DFT results

DFT-r2SCAN predicts that the coherent twin boundary on (10-12) in Ru [#194] (remark: rough) has an expansion normal to the fault of 0.09 Å. DFT-r2SCAN predicts that the intrinsic stacking fault on (111) in GaSb [#216] has an expansion normal to the fault of 0.027 Å and a step in an electron's potential energy across the fault (going towards the cation face) of -0.018 eV. DFT-r2SCAN gives the coherent twin boundary on (10-11) in Be [#194] (remark: rough) an expansion normal to the fault of 0.06 Å. DFT-r2SCAN predicts that the I1 stacking fault on (0001) in CdS [#186] (under 3% tensile strain along the plane's normal, counting the work against that constant stress) has an expansion normal to the fault of 0.006 Å and a step in an electron's potential energy across the fault (going towards the cation face) of -0.030 eV. DFT-r2SCAN predicts that the intrinsic stacking fault on (111) in InP [F-43m] (with 10×10²⁰ free holes per cm³) has an expansion normal to the fault of 0.023 Å. DFT-r2SCAN predicts that a body-centered cubic W0.833Re0.167 random alloy midway through 1/2[1-11] slip on the (110) plane (without segregation) (remark: rough) has an expansion normal to the fault of 0.17 Å. DFT-r2SCAN gives the antiphase boundary on (110) in IrAl [#221] (with a shift of 1/2[1-11], after sliding sideways from the ideal structure) (remark: rough) an expansion normal to the fault of 0.19 Å. DFT-r2SCAN gives the intrinsic stacking fault on (111) in BN [#216] (with 10×10²⁰ free electrons per cm³) an expansion normal to the fault of 0.039 Å. DFT-r2SCAN gives the (111) planar fault of intrinsic type in a random face-centered cubic Cu0.25Au0.75 alloy (without segregation) (remark: rough) an expansion normal to the fault of 0.04 Å. DFT-r2SCAN predicts that the coherent twin boundary on (111) in ZnSe [#216] (a rotation twin, under 3% tensile strain along the plane's normal, counting the work against that constant stress) has an expansion normal to the fault of 0.008 Å and a step in an electron's potential energy across the fault (going towards the cation face) of 0.005 eV. DFT-r2SCAN predicts that the midpoint of the slip by 1/2[1-11] on (110) in a random bcc W0.5V0.5 alloy (without segregation) (remark: rough) has an expansion normal to the fault of 0.17 Å. DFT-r2SCAN gives the complex stacking fault on (111) in Cu3Pd [Pm-3m] (with a shift of 1/6[11-2]) (remark: rough) an expansion normal to the fault of 0.02 Å. DFT-r2SCAN gives the inversion domain boundary of the type IDB* on (10-10) in InN [#186] (under 3% tensile strain along the plane's normal, counting the work against that constant stress) an expansion normal to the fault of 0.063 Å. DFT-r2SCAN gives the coherent twin boundary on (111) in C [#227] (with 2×10²⁰ free holes per cm³) an expansion normal to the fault of 0.028 Å. DFT-r2SCAN predicts that the antiphase boundary on (001) in Cu3Au [#221] (with a shift of 1/2[110]) (remark: rough) has an expansion normal to the fault of 0.02 Å. DFT-r2SCAN gives the intrinsic stacking fault on (111) in Al [#225] (in a short supercell) (remark: rough) an expansion normal to the fault of 0.06 Å. DFT-r2SCAN gives the (111) planar fault of intrinsic type in a random face-centered cubic Ag0.917Zn0.083 alloy (without segregation) (remark: rough) an expansion normal to the fault of -0.03 Å. DFT-r2SCAN predicts that the coherent twin boundary on (111) in AlN [#216] (a rotation twin) has an expansion normal to the fault of -0.022 Å and a step in an electron's potential energy across the fault (going towards the cation face) of 0.249 eV. DFT-r2SCAN gives the intrinsic stacking fault on (111) in ZnTe [#216] (under 2% tensile biaxial strain in the plane) an expansion normal to the fault of 0.046 Å and a step in an electron's potential energy across the fault (going towards the cation face) of -0.009 eV. DFT-r2SCAN predicts that the I2 stacking fault on (0001) in a random wurtzite Al0.75Sc0.25N alloy (without segregation) has an expansion normal to the fault of 0.177 Å. DFT-r2SCAN gives the single Shockley stacking fault (3,1) on (0001) in SiC [#186] (4H polytype, Zhdanov numbers counted towards the Si face, under 3% compressive strain along the plane's normal, counting the work against that constant stress) an expansion normal to the fault of 0.003 Å and a step in an electron's potential energy across the fault (going towards the cation face) of -0.008 eV. DFT-r2SCAN gives the I2 stacking fault on (0001) in a random wurtzite Al0.917Y0.083N alloy (without segregation) an expansion normal to the fault of 0.085 Å. DFT-r2SCAN gives the I2 stacking fault on (0001) in a random wurtzite Ga0.833In0.167N alloy (without segregation) an expansion normal to the fault of 0.014 Å. DFT-r2SCAN predicts that the twin lamella three spacings thick on (111) in Cu [#225] (both faces together) (remark: rough) has an expansion normal to the fault of 0.01 Å.